Computed values

formula & case & functional & remark & transition-state level, with the zero of energy at the separated reactants [eV] \\
\hline
a-SiO$_2$ with an OH site density of 4.1 sites/nm² & reaction O-[C5H13O2Si]* + Hf(OtBu)4 → O-Hf(OtBu)3* + [C5H13O2Si]OtBu (Hf(OtBu)4 = tetrakis(tert-butoxo)hafnium) at a full inhibitor layer of trimethoxy(propyl)silane (bound by Si(nPr)(OMe)3 + H* → SiC5H13O2* + CH4O; 2.8 per nm²), less one molecule per cell,, 1.45 nm² surface unit cell & HSE06-D3(BJ)//r2SCAN+rVV10 & not checked against measurements; an unconfirmed saddle; one patch of a glass that a learned potential made; the slab has a lower form & 1.64 \\